r2SCAN+D3(BJ) gives a sheet of PbF4 (space group I4/mmm) (1 layer) a mean NN distance of 2.036 angstrom, a vertical height h between the lowest and highest atoms of 3.905 angstrom and a cell length a of 4.321 angstrom.

r2SCAN+D3(BJ) predicts that a freestanding sheet of CdSn5O6 (space group Pmm2, orthorhombic) (1 layer) has a mean NN distance of 2.157 angstrom, a vertical height h between the lowest and highest atoms of 2.366 angstrom, a cell length a of 4.113 angstrom and a unit cell dimension b of 10.66 angstrom.